Computed values

| Crystal | Symmetry | Method | Calculated band gap [eV] |
|---|---|---|---|
| CaLaNi4Ge2 | P-6m2 | HSEsol | 0.0 |
| RhCu3Ga3 | P6_3/m, No. 176 | AM05 | 0.0 |